crystal & space group & system & method & remark & result \\
\hline
splitting of the SiF$_2$-Si bond by OH⁻ at a (100)-type edge atom of a water-solvated ten-atom silicon cage with dangling bonds saturated by hydrogen & - & explicit solvation by 3 further H2O, 1 mol dm⁻³ etchant, by an associative mechanism & B3LYP-D4/C-PCM & this method missed its lab check; rough, as its top isn't a saddle & ΔG(lower → upper point) at T = 25 °C using the barrier-determining pair from ωB97M-V 42.7 kJ/mol \\
ZrN & Fm-3m & Cu migration by the vacancy mechanism, on N's site, paired with a vacancy of N & r2SCAN meta-GGA & not checked against measurements; activation energies built on it missed their lab check & migration barrier in all three dimensions 3.12 eV; energy of the highest solute–vacancy exchange transition state above the lowest-energy solute–vacancy pair 3.01 eV \\